r²SCAN gives pentatitanium trisilicide (Ti5Si3) in P63/mcm (T = 600 K) (remark: metallic, and in good metals electrons carry most of the heat; by r2SCAN, their part is 16 W/(m K) at 300 K; the lattice part leaves out scattering by electrons, so may be too high) an a-axis phonon thermal conductivity κph of 6.7 W/m·K, a lattice thermal conductivity κl in the b direction of 6.7 W/m·K and a c-axis phonon thermal conductivity kph of 9.3 W/m·K.

r²SCAN+rVV10 and HSE06 gives CsFe2S3 in Cmcm a low-frequency dielectric constant of 8.

r²SCAN predicts that ZnCa3ON2 in P4/mmm has an average vibrational frequency of the calcium atoms of 223 cm⁻¹, an average vibrational frequency of the zinc atoms of 186 cm⁻¹, an average vibrational frequency of the oxygen atoms of 325 cm⁻¹ and an average vibrational frequency of the nitrogen atoms of 433 cm⁻¹.

r²SCAN with spin–orbit coupling predicts that holes in α-NaOH in Cmcm has a (S²σ/τ)_max at T = 300 K of 31 ×10¹⁰ W/(m K² s), a (S²σ/τ)_max at T = 600 K of 58 ×10¹⁰ W/(m K² s) and a (S²σ/τ)_max at T = 900 K of 73 ×10¹⁰ W/(m K² s).